Calculated properties

Q: What does r2SCAN+rVV10 give for hexagonal Ag₃BaS₃ [No. 176]?
A: The average Bader charge of Ag is 0.39 e, the average Bader charge of Ba is 1.47 e and the average Bader charge of S is -0.87 e.

Task: estimate the r2SCAN result for monoclinic Zn₁₁AuSc [No. 12].
Answer: average Bader charge of Sc 1.54 e, average Bader charge of Au -1.09 e and average Bader charge of Zn -0.04 e

Task: estimate the r2SCAN result for Hf2ZrB6 [P6/mmm].
Answer: average Bader charge of Hf 1.68 e, average Bader charge of Zr 1.64 e and average Bader charge of B -0.84 e

Q: What does r2SCAN+U give for monoclinic CrAl₃O₆ [No. 7]?
A: The average Bader charge of Al is 2.59 e, the average Bader charge of Cr is 1.86 e and the average Bader charge of O is -1.60 e.

Q: What does r2SCAN give for ZrNi15Sb4 [P4/mmm]?
A: The average Bader charge of Zr is 1.58 e, the average Bader charge of Ni is -0.18 e and the average Bader charge of Sb is 0.29 e.

Q: What does r2SCAN give for tetragonal IrFe₂Hf₃ [No. 123]?
A: The average Bader charge of Hf is 1.42 e, the average Bader charge of Fe is -1.25 e and the average Bader charge of Ir is -1.76 e.

Task: estimate the r2SCAN result for tetragonal AuHfSc₂N [No. 123].
Answer: average Bader charge of Sc 1.59 e, average Bader charge of Hf 1.63 e, average Bader charge of Au -2.78 e and average Bader charge of N -2.04 e

Q: What does r2SCAN give for Li12Mg3Si4 [I-43d]?
A: The average Bader charge of Li is 0.83 e, the average Bader charge of Mg is 1.37 e and the average Bader charge of Si is -3.53 e.

Task: estimate the r2SCAN+rVV10 result for monoclinic NpPdBa₂S₆ [No. 12].
Answer: average Bader charge of Ba 1.53 e, average Bader charge of Pd 0.58 e, average Bader charge of Np 1.92 e and average Bader charge of S -0.93 e

Task: estimate the r2SCAN result for monoclinic Ga₃InPd [No. 11].
Answer: average Bader charge of Pd -0.87 e, average Bader charge of In 0.30 e and average Bader charge of Ga 0.19 e

Task: estimate the r2SCAN result for TiRh6Ir [Fm-3m].
Answer: average Bader charge of Ti 1.56 e, average Bader charge of Rh -0.23 e and average Bader charge of Ir -0.21 e

Q: What does r2SCAN give for triclinic Nb₂Ca₄O₉ [No. 1]?
A: The average Bader charge of Ca is 1.59 e, the average Bader charge of Nb is 2.82 e and the average Bader charge of O is -1.34 e.

Task: estimate the r2SCAN result for NaSmGeO4 [Pnma].
Answer: average Bader charge of Na 0.88 e, average Bader charge of Sm 2.26 e, average Bader charge of Ge 2.40 e and average Bader charge of O -1.39 e

Q: What does r2SCAN give for trigonal barium antimonate (BaSb₂O₆) [No. 162]?
A: The average Bader charge of Ba is 1.72 e, the average Bader charge of Sb is 3.04 e and the average Bader charge of O is -1.30 e.

Q: What does r2SCAN give for orthorhombic Ta₂Ag₂SrO₇ [No. 71]?
A: The average Bader charge of Ag is 0.63 e, the average Bader charge of Sr is 1.64 e, the average Bader charge of Ta is 3.04 e and the average Bader charge of O is -1.28 e.

Task: estimate the r2SCAN result for triclinic MoNb₂Ta₄ [No. 2].
Answer: average Bader charge of Ta 0.04 e, average Bader charge of Nb 0.19 e and average Bader charge of Mo -0.52 e